Simulation summary

AlH(CH<sub>3</sub>)Br surface species on an Al<sub>3</sub>Ta(110) slab with aluminum termination by r2SCAN+rVV10//rev-vdW-DF2 (remark: the same calculation in rev-vdW-DF2 missed its lab check on binding energies) → harmonic-oscillator adsorption free energy at 10 Pa, 200 °C -0.89 eV, harmonic-oscillator adsorption free energy at 10 Pa, 300 °C -0.62 eV, harmonic-oscillator adsorption free energy at 10 Pa, 400 °C -0.35 eV
atomic I adsorbed on Si-terminated CoSi2(111) by r2SCAN+rVV10//rev-vdW-DF2 (remark: the same calculation in rev-vdW-DF2 missed its lab check on binding energies) → harmonic-oscillator adsorption free energy at 10 Pa, 200 °C -1.66 eV, harmonic-oscillator adsorption free energy at 10 Pa, 300 °C -1.45 eV, harmonic-oscillator adsorption free energy at 10 Pa, 400 °C -1.25 eV
adsorbed HCp on the (110) surface of CoAl terminated by both aluminum and cobalt by optB88-vdW//rev-vdW-DF2 (remark: the same calculation in rev-vdW-DF2 missed its lab check on binding energies) → harmonic-oscillator adsorption free energy at 10 Pa, 200 °C -0.42 eV, harmonic-oscillator adsorption free energy at 10 Pa, 300 °C -0.14 eV, harmonic-oscillator adsorption free energy at 10 Pa, 400 °C 0.14 eV
CH<sub>3</sub>Cl surface species on a Mo<sub>3</sub>Si(110) slab with silicon termination by rev-vdW-DF2 (remark: this method missed its lab check on binding energies) → harmonic-oscillator adsorption free energy at 10 Pa, 200 °C 0.59 eV, harmonic-oscillator adsorption free energy at 10 Pa, 300 °C 0.80 eV, harmonic-oscillator adsorption free energy at 10 Pa, 400 °C 1.02 eV
WO<sub>2</sub> adsorbed on Si-terminated t-WSi<sub>2</sub>(112) by RPBE//rev-vdW-DF2 (remark: the same calculation in rev-vdW-DF2 missed its lab check on binding energies; the surface itself rearranges) → harmonic-oscillator adsorption free energy at 10 Pa, 200 °C -3.48 eV, harmonic-oscillator adsorption free energy at 10 Pa, 300 °C -3.20 eV, harmonic-oscillator adsorption free energy at 10 Pa, 400 °C -2.92 eV
C<sub>6</sub>H<sub>6</sub>/Ru(10-11) by rev-vdW-DF2 (remark: this method missed its lab check on binding energies) → harmonic-oscillator adsorption free energy at 10 Pa, 200 °C -1.45 eV, harmonic-oscillator adsorption free energy at 10 Pa, 300 °C -1.18 eV, harmonic-oscillator adsorption free energy at 10 Pa, 400 °C -0.92 eV
Al(CH<sub>3</sub>)Cl<sub>2</sub>/Mo(321) by RPBE//rev-vdW-DF2 (remark: the same calculation in rev-vdW-DF2 missed its lab check on binding energies; some starts fell apart, so it may be short-lived) → harmonic-oscillator adsorption free energy at 10 Pa, 200 °C -0.46 eV, harmonic-oscillator adsorption free energy at 10 Pa, 300 °C -0.19 eV, harmonic-oscillator adsorption free energy at 10 Pa, 400 °C 0.08 eV
SiH3F adsorbed on Si-terminated NbSi2(10-12) by optB88-vdW//rev-vdW-DF2 (remark: the same calculation in rev-vdW-DF2 missed its lab check on binding energies; some starts fell apart, so it may be short-lived) → harmonic-oscillator adsorption free energy at 10 Pa, 200 °C 0.37 eV, harmonic-oscillator adsorption free energy at 10 Pa, 300 °C 0.63 eV, harmonic-oscillator adsorption free energy at 10 Pa, 400 °C 0.88 eV
AlF<sub>3</sub>* on Al/Rh-terminated RhAl(110) by rev-vdW-DF2 (remark: this method missed its lab check on binding energies) → harmonic-oscillator adsorption free energy at 10 Pa, 200 °C -0.74 eV, harmonic-oscillator adsorption free energy at 10 Pa, 300 °C -0.49 eV, harmonic-oscillator adsorption free energy at 10 Pa, 400 °C -0.23 eV
atomic Cl adsorbed on Mo/Si-terminated tetragonal MoSi2(110) by RPBE//rev-vdW-DF2 (remark: the same calculation in rev-vdW-DF2 missed its lab check on binding energies) → harmonic-oscillator adsorption free energy at 10 Pa, 200 °C -2.29 eV, harmonic-oscillator adsorption free energy at 10 Pa, 300 °C -2.09 eV, harmonic-oscillator adsorption free energy at 10 Pa, 400 °C -1.89 eV
atomic I adsorbed on N-terminated ε-TaN(10-11) by rev-vdW-DF2 (remark: this method missed its lab check on binding energies) → harmonic-oscillator adsorption free energy at 10 Pa, 200 °C -2.81 eV, harmonic-oscillator adsorption free energy at 10 Pa, 300 °C -2.60 eV, harmonic-oscillator adsorption free energy at 10 Pa, 400 °C -2.40 eV
CH3F adsorbed on Ni/Si-terminated NiSi(111) by rev-vdW-DF2 (remark: this method missed its lab check on binding energies) → harmonic-oscillator adsorption free energy at 10 Pa, 200 °C 0.73 eV, harmonic-oscillator adsorption free energy at 10 Pa, 300 °C 0.92 eV, harmonic-oscillator adsorption free energy at 10 Pa, 400 °C 1.11 eV
WO<sub>2</sub>F<sub>2</sub>/W(110) by optB88-vdW//rev-vdW-DF2 (remark: the same calculation in rev-vdW-DF2 missed its lab check on binding energies) → harmonic-oscillator adsorption free energy at 10 Pa, 200 °C -2.32 eV, harmonic-oscillator adsorption free energy at 10 Pa, 300 °C -2.04 eV, harmonic-oscillator adsorption free energy at 10 Pa, 400 °C -1.77 eV
CH2CO adsorbed on Si-terminated MnP-type RhSi(011) (axes b < a < c) by RPBE//rev-vdW-DF2 (remark: the same calculation in rev-vdW-DF2 missed its lab check on binding energies) → harmonic-oscillator adsorption free energy at 10 Pa, 200 °C 0.54 eV, harmonic-oscillator adsorption free energy at 10 Pa, 300 °C 0.82 eV, harmonic-oscillator adsorption free energy at 10 Pa, 400 °C 1.10 eV
N2H4 adsorbed on Hf/N-terminated HfN(100) by RPBE//rev-vdW-DF2 (remark: the same calculation in rev-vdW-DF2 missed its lab check on binding energies; the program warned about an electronic state) → harmonic-oscillator adsorption free energy at 10 Pa, 200 °C 0.68 eV, harmonic-oscillator adsorption free energy at 10 Pa, 300 °C 0.94 eV, harmonic-oscillator adsorption free energy at 10 Pa, 400 °C 1.19 eV
CpH adsorbed on Cu(111) by optB88-vdW//rev-vdW-DF2 (remark: the same calculation in rev-vdW-DF2 missed its lab check on binding energies) → harmonic-oscillator adsorption free energy at 10 Pa, 200 °C 0.64 eV, harmonic-oscillator adsorption free energy at 10 Pa, 300 °C 0.89 eV, harmonic-oscillator adsorption free energy at 10 Pa, 400 °C 1.14 eV